Calculated properties

compound; symmetry; case; method; result; lab value
sodium peroxide; P-62m; -; HSE06; theoretical least direct gap 4.45 eV; -
chlorine trifluoride; Imm2; -; diffusion Monte Carlo on cohesion (with LDA's fixed nodes); cohesive energy by diffusion Monte Carlo 1.40 eV per atom; -
NbSiBr8; P-1; no spin; r2SCAN+rVV10; formation energy -0.94 eV per atom; -
δ-hafnium nitride; -; -; PBE; "shear modulus 152 GPa; Young's modulus 383 GPa"; shear modulus = 202 GPa (cubic), Young's modulus = 420 GPa (ceramic, 298 K, 5% porosity)